Task: estimate the AM05 result for a vanadium substitutional on titanium (site 1 of 3) in zirconium titanium carbide (ZrTi5C6) in No. 164 (20% V).
Answer: electronic density of states near the Fermi level (within about 0.4 eV) 0.251 states/eV per atom

Q: What does HSE give for the (0 0 1) face of cesium titanium telluride (CsTiTe2) in No. 15 (8.8 Å film)?
A: The net spin moment is 0.25 μ_B/atom.

Task: estimate the HSE result for the (0 1 0) face of rhodium niobium oxide (RhNbO4) in No. 13 (11.4 Å film).
Answer: theoretical lowest direct band-gap energy E_dir 2.506 eV

Q: What does GGA-PBEsol give for a neutral Sb vacancy in UAsSb in P4/nmm (24-atom cell, from the pure elements)?
A: The formation enthalpy is 1.19 eV.

Q: What does HSE06+D3(BJ) give for TaWMo3S10 in Cm?
A: The theoretical energy band gap is 0.00 eV.

Q: What does r²SCAN give for neutral antisite zinc on the silver sublattice in Mg-Y-Ag-Zn compound Mg3Y3Ag2Zn in No. 157 (27-atom cell)?
A: The mean outward relaxation of the nearest neighbours around the defect is -0.013 angstrom and the maximum host-atom displacement is 0.025 angstrom.

Q: What does GGA-PBEsol give for the (10-10) face of Mn-Ni-Zn compound MnNi3Zn2 in No. 164 (10.4 Å film)?
A: The net spin moment is 0.75 μ_B/atom.

Q: What does SG4 give for the (110) surface of HfTi2AlN in Cmcm (8.9 Å film)?
A: The workfunction is 3.34 eV.

Task: estimate the GGA-PBEsol result for the (10-10) surface of Zr3PtPd2Zn3 in P-62m (18.5 Å film).
Answer: surface energy per unit area 2.02 J/m2

Task: estimate the r²SCAN result for a neutral oxygen vacancy in Pu2O2S in No. 164 (30-atom cell, from the pure elements) (remark: doubtful: it includes the strain energy of another functional's geometry).
Answer: formation enthalpy 5.79 eV

Task: estimate the HSEsol result for FeCoSb4 in P2/m.
Answer: net spin moment 0.24 μ_B/atom

Task: estimate the GGA-PBEsol result for lanthanum nickel ruthenium oxide (La2NiRuO6) in No. 14.
Answer: electronic density of states near the Fermi level (within about 0.4 eV) 0.429 states/eV per atom, spin polarization near the Fermi level -62.56 % and largest local spin magnetic moment μ_spin 1.492 μB

Task: estimate the PBEsol+DMFT result for the (1 1 0) face of Co-Pt-Cu compound Co2PtCu2 in No. 71 (6.3 Å film).
Answer: long-time d-shell moment in the paramagnet (maximum over sites) 1.453 μB, largest unscreened (instantaneous) d-shell local moment 1.812 μB and quasiparticle mass renormalization 3.642

Task: estimate the TASK result for the (110) surface of BeCdO2 in I-42d (6.5 Å film).
Answer: ionization energy 5.69 eV

Task: estimate the PET-OMat-S (machine-learned potential) result for In substituting for Pb (site 2 of 4) in Pb8STe7 in P-1 (1 in 16).
Answer: substitutional energy 0.28 eV

Q: What does HSE give for CaAg2ZnF8 in C2/m?
A: The theoretical energy band gap is 0.00 eV.